Calculated properties

Task: estimate the HSE12s result for SrAu2Al2 (P4/nmm).
Answer: theoretical bandgap 0.00 eV

Task: estimate the N12 result for CdSn4Se5 (I4/m) (1.5 GPa).
Answer: theoretical bandgap 0.00 eV

As measured, unstrained SiC (2H, P63mc) has a band gap of 3.2 eV.
Q: What does GGA-PBEsol give for 87R-SiC (R3m) (+2.4% biaxial strain parallel to (0001))?
A: The theoretical bandgap is 1.73 eV.

When unstrained LaVO3 (Pnma) is measured, the optical gap is 1.0 eV (indirect absorption edge, approximate).
Q: What does r²SCAN give for LaVO3 (Imma) (constrained to the LaCrO3 lattice)?
A: The theoretical bandgap is 0.00 eV.

Task: estimate the r²SCAN result for YGaF6 (Fm-3m).
Answer: theoretical bandgap 7.54 eV

Task: estimate the HSE06 result for Zr3Bi2Sb (Cmcm) (-1.5% [010] uniaxial strain).
Answer: theoretical bandgap 0.00 eV

Q: What does N12-SX give for Hf4O (Pm-3m)?
A: The theoretical bandgap is 0.00 eV.

Q: What does LDA give for ZrTeFI (R3m) (R3m order with 55% unlike pairs)?
A: The theoretical bandgap is 0.72 eV.

Q: What does GGA-PBEsol give for Ba4NiBiO8 (Cmmm)?
A: The theoretical bandgap is 0.00 eV.

Task: estimate the HSE06 result for CdH12TeO9 (R3) (1.5 GPa).
Answer: theoretical bandgap 5.83 eV

Task: estimate the HSE06 result for PbCuSbTe3 (P21/m).
Answer: theoretical bandgap 0.48 eV

Task: estimate the HSE06 result for alpha-PuSi2 (remark: not the ground state).
Answer: theoretical bandgap 0.00 eV

Q: What does rVV10 give for C7H3F2N (P21/m)?
A: The theoretical bandgap is 3.18 eV.

Q: What does GGA-PBEsol give for CsNa2SbSe4 (I-42m)?
A: The theoretical bandgap is 1.52 eV.

Task: estimate the optB88-vdW result for KrF2 (Fm-3m).
Answer: theoretical bandgap 0.00 eV

Task: estimate the HSE06 result for CuAuInSn2 (P3m1).
Answer: theoretical bandgap 0.00 eV

Task: estimate the PBE0 result for KYbSe2 (P63/mmc) (remark: 4f levels left out).
Answer: theoretical bandgap 3.57 eV

Q: What does r²SCAN give for CsLaSn2O6 (P4/mmm)?
A: The theoretical bandgap is 1.72 eV.

Task: estimate the HISS result for Ca2NiAu3Ga4 (P-4m2) ((100) in-plane biaxial strain of +3.6%, no out-of-plane cell relaxation).
Answer: theoretical bandgap 0.00 eV

Q: What does optPBE-vdW give for RhAlCu2 (Pmm2)?
A: The theoretical bandgap is 0.00 eV.

Task: estimate the r²SCAN result for Zr4Co5Ag3Sn4 (P-43m).
Answer: theoretical bandgap 0.00 eV

Q: What does HSE06 give for SrPdSn3 (I4mm)?
A: The theoretical bandgap is 0.00 eV.

Task: estimate the r²SCAN result for Li2MgBr4 (Cmmm) (under uniaxial strain of +1.6% in the [010] direction, other dimensions fixed).
Answer: theoretical bandgap 5.42 eV

Q: What does r²SCANh give for Sr2HFBr2 (P-4m2)?
A: The theoretical bandgap is 5.34 eV.